Computed values

- HgCdGeS4 [I-4]: r2SCAN+rVV10 elastic shear modulus 19 GPa, modulus of elasticity 50 GPa
- LiAlS₂ (lithium aluminum sulfide) [I4̄2d]: r²SCAN elastic shear modulus 25 GPa, modulus of elasticity 63 GPa